DFT results

rev-vdW-DF2 gives PtZrS4 [P2/m] a calculated lowest direct bandgap of 0.815 eV.